Crystal & System & Functional & Remark & Core-level Ga 2p binding-energy shift (relative to its element's mean in the defect-free film) [eV] \\
\hline
amorphous In-Ga oxide (In:Ga = 1:2) & Ga atom (neighbours O at 1.81, 1.84, 1.85 and 1.85 Å; nearest metal In at 3.07 Å; 2.44 Å from the defect) at interstitial H (charge +1; as a hydroxyl; nearest metals Ga at 2.4 Å, In at 2.8 Å, Ga at 2.8 Å, In at 3.0 Å and Ga at 3.1 Å) & HSE06 ΔSCF on r2SCAN geometries & not checked against measurements; a learned potential made the glass; without the cell's charged background, about 0.2 eV higher per unit of positive charge & 0.13 \\